Simulation summary

- K<sub>4</sub>Sr<sub>3</sub>CdBi<sub>4</sub> in I-42m: PBEsol bulk modulus 15 GPa